Computed values

Hg2Zn3Te5 [R3m] by PET-OMAD-S (machine-learned potential) → elastic stiffness coefficient c$_{44}$ 15.06 GPa, Poisson's ratio (Hill) 0.337, speed of sound (longitudinal, polycrystalline) 3.166 km s⁻¹, v$_t$ (polycrystal) 1.571 km s⁻¹, Debye temperature from elastic wave velocities 167.9 K
intermetallic Co$_3$Ag$_2$Cu$_2$ [#107] by MACE-MPA-0 (machine-learned potential) → elastic stiffness coefficient c$_{44}$ 72.06 GPa, Poisson's ratio (Hill) 0.324, speed of sound (longitudinal, polycrystalline) 4.525 km s⁻¹, v$_t$ (polycrystal) 2.310 km s⁻¹, Debye temperature from elastic wave velocities 324.5 K
LaAgMoWO8 [I-4] by PET-OMat-S (machine-learned potential) → elastic stiffness coefficient c$_{44}$ 13.43 GPa, max. Γ phonon freq. (computed cell) 859.7 cm-1, ΔE$_{mix}$ vs. I$\bar{4}$ LaAgMo$_2$O$_8$ and I$\bar{4}$ LaAgW$_2$O$_8$ -1.482 meV per atom, Poisson's ratio (Hill) 0.371, speed of sound (longitudinal, polycrystalline) 3.917 km s⁻¹, v$_t$ (polycrystal) 1.775 km s⁻¹
intermetallic Sc$_2$Pd$_3$Al [#164] by PET-OMat-S (machine-learned potential) → elastic stiffness coefficient c$_{44}$ 13.91 GPa, Poisson's ratio (Hill) 0.406, speed of sound (longitudinal, polycrystalline) 4.625 km s⁻¹, v$_t$ (polycrystal) 1.840 km s⁻¹, Debye temperature from elastic wave velocities 241.7 K
Y2ScZn [P4mm] by PET-OMAD-S (machine-learned potential) → elastic stiffness coefficient c$_{44}$ 39.79 GPa, Poisson's ratio (Hill) 0.250, speed of sound (longitudinal, polycrystalline) 4.210 km s⁻¹, v$_t$ (polycrystal) 2.432 km s⁻¹, Debye temperature from elastic wave velocities 276.5 K
LaYO2 [R-3m] by MACE-MPA-0 (machine-learned potential) → elastic stiffness coefficient c$_{44}$ 40.02 GPa, Poisson's ratio (Hill) 0.307, speed of sound (longitudinal, polycrystalline) 5.647 km s⁻¹, v$_t$ (polycrystal) 2.980 km s⁻¹, Debye temperature from elastic wave velocities 358.3 K
intermetallic Hf$_5$Fe$_4$Ga [#123] by PET-OMat-S (machine-learned potential) → elastic stiffness coefficient c$_{44}$ 57.33 GPa, Poisson's ratio (Hill) 0.319, speed of sound (longitudinal, polycrystalline) 4.296 km s⁻¹, v$_t$ (polycrystal) 2.213 km s⁻¹, Debye temperature from elastic wave velocities 292.4 K
magnesium zirconium antimonide (MgZrSb) [#139] by PET-OMat-S (machine-learned potential) → elastic stiffness coefficient c$_{44}$ 31.74 GPa, Poisson's ratio (Hill) 0.297, speed of sound (longitudinal, polycrystalline) 4.506 km s⁻¹, v$_t$ (polycrystal) 2.423 km s⁻¹, Debye temperature from elastic wave velocities 280.9 K
CdZn$_4$S$_2$Se$_3$ [#160] by PET-OMat-S (machine-learned potential) → elastic stiffness coefficient c$_{44}$ 22.28 GPa, Poisson's ratio (Hill) 0.304, speed of sound (longitudinal, polycrystalline) 4.357 km s⁻¹, v$_t$ (polycrystal) 2.314 km s⁻¹, Debye temperature from elastic wave velocities 269.1 K
BaAuGa2 [R-3m] by PET-OMat-S (machine-learned potential) → elastic stiffness coefficient c$_{44}$ 21.63 GPa, Poisson's ratio (Hill) 0.346, speed of sound (longitudinal, polycrystalline) 3.065 km s⁻¹, v$_t$ (polycrystal) 1.487 km s⁻¹, Debye temperature from elastic wave velocities 167.6 K
magnesium rhodium silicide (Mg$_2$Rh$_2$Si) [#127] by MACE-MPA-0 (machine-learned potential) → elastic stiffness coefficient c$_{44}$ 39.36 GPa, max. Γ phonon freq. (computed cell) 358.4 cm-1, Poisson's ratio (Hill) 0.345, speed of sound (longitudinal, polycrystalline) 5.263 km s⁻¹, v$_t$ (polycrystal) 2.563 km s⁻¹, Debye temperature from elastic wave velocities 339.5 K
Mg4GaPb [P4/mmm] by PET-OMat-S (machine-learned potential) → elastic stiffness coefficient c$_{44}$ 21.44 GPa, Poisson's ratio (Hill) 0.284, speed of sound (longitudinal, polycrystalline) 3.989 km s⁻¹, v$_t$ (polycrystal) 2.191 km s⁻¹, Debye temperature from elastic wave velocities 248.1 K
intermetallic Co$_2$NiAl$_4$ [#160] by SevenNet-l3i5 (machine-learned potential) → elastic stiffness coefficient c$_{44}$ 48.48 GPa, Poisson's ratio (Hill) 0.364, speed of sound (longitudinal, polycrystalline) 6.297 km s⁻¹, v$_t$ (polycrystal) 2.910 km s⁻¹, Debye temperature from elastic wave velocities 412.6 K
intermetallic PtPd$_2$Ni$_4$ [#160] by MACE-MPA-0 (machine-learned potential) → elastic stiffness coefficient c$_{44}$ 76.05 GPa, Poisson's ratio (Hill) 0.318, speed of sound (longitudinal, polycrystalline) 5.125 km s⁻¹, v$_t$ (polycrystal) 2.647 km s⁻¹, Debye temperature from elastic wave velocities 373.8 K
CsLiCdSe2 [I-4m2] by r²SCAN → elastic stiffness coefficient c$_{44}$ 12.49 GPa, Poisson's ratio (Hill) 0.246, speed of sound (longitudinal, polycrystalline) 3.059 km s⁻¹, v$_t$ (polycrystal) 1.775 km s⁻¹, Debye temperature from elastic wave velocities 191.3 K
intermetallic BaNi$_3$ [#194] by PET-OMat-S (machine-learned potential) → elastic stiffness coefficient c$_{44}$ 10.44 GPa, Poisson's ratio (Hill) 0.314
strontium gold indium silicide (Sr$_2$Au$_4$InSi$_3$) [#115] by PET-OMat-S (machine-learned potential) → elastic stiffness coefficient c$_{44}$ 27.47 GPa, Poisson's ratio (Hill) 0.352
Ta3W4 [I4/mmm] by EAM (force field) → elastic stiffness coefficient c$_{44}$ 125.8 GPa, Poisson's ratio (Hill) 0.308, speed of sound (longitudinal, polycrystalline) 4.679 km s⁻¹, v$_t$ (polycrystal) 2.464 km s⁻¹, Debye temperature from elastic wave velocities 321.4 K
hafnium zirconium titanium nitride (HfZrTi$_3$N$_5$) [#160] by MACE-MPA-0 (machine-learned potential) → elastic stiffness coefficient c$_{44}$ 166.2 GPa, Poisson's ratio (Hill) 0.262
Y2Ge2O7 [P43212] by GGA-PBEsol → elastic stiffness coefficient c$_{44}$ 40.39 GPa, Poisson's ratio (Hill) 0.323, speed of sound (longitudinal, polycrystalline) 6.607 km s⁻¹, v$_t$ (polycrystal) 3.377 km s⁻¹, Debye temperature from elastic wave velocities 479.0 K
intermetallic Gd$_4$RhIn [#216] by r²SCAN → elastic stiffness coefficient c$_{44}$ 25.82 GPa, largest on-site spin moment 7.527 μB, Poisson's ratio (Hill) 0.309
Ti$_2$NbCN$_2$ [#139] by PET-MAD-S 1.6 (machine-learned potential) → elastic stiffness coefficient c$_{44}$ 125.6 GPa, Poisson's ratio (Hill) 0.244, speed of sound (longitudinal, polycrystalline) 8.748 km s⁻¹, v$_t$ (polycrystal) 5.088 km s⁻¹, Debye temperature from elastic wave velocities 775.2 K
Mn3Ge [R-3m] by PET-OMat-S (machine-learned potential) → elastic stiffness coefficient c$_{44}$ 60.10 GPa, Poisson's ratio (Hill) 0.314, speed of sound (longitudinal, polycrystalline) 5.620 km s⁻¹, v$_t$ (polycrystal) 2.926 km s⁻¹, Debye temperature from elastic wave velocities 423.3 K
yttrium rhodium phosphide (YRh$_3$P) [#107] by PET-OMAD-S (machine-learned potential) → elastic stiffness coefficient c$_{44}$ 56.67 GPa, Poisson's ratio (Hill) 0.347, speed of sound (longitudinal, polycrystalline) 5.351 km s⁻¹, v$_t$ (polycrystal) 2.591 km s⁻¹, Debye temperature from elastic wave velocities 344.4 K